Computed values

Task: estimate the revPBE result for AlRu₂Mo [Fm3̄m, #225] (at 3 GPa).
Answer: cell volume per atom 14 Å³/atom